Calculated properties

| crystal | system | functional | remark | Franck–Condon (vertical) transition level from charge +1 to 0, above Ev of a-Si3N4 [eV] | relaxation energy after the vertical transition from charge +1 to 0 [eV] | mass-weighted displacement ΔQ between charge states +1 and 0 [amu^½ Å] |
|---|---|---|---|---|---|---|
| O vacancy near the SiO2/Si3N4 interface | d = 0.4 Å from interface 2 into a-Si3N4, local coordination 2 × Si | HSE06 hybrid DFT | one site in one model; a metastable level; the glass itself may hold the carrier; this method missed its lab check | 2.04 | 1.97 | 4.3 |